DFT results

ordered BaCaZn₀.₅Cd₀.₅S₃ (space group Amm2, orthorhombic) | mBEEF | electron effective mass m*: 0.52 m0
Cs₂HfBr₆ (space group Fm3̄m, cubic), at the lattice parameters of Cs₂HfI₆ | DD-r²SCANH | calculated smallest valence-to-conduction band gap at the same k-point: 6.558 eV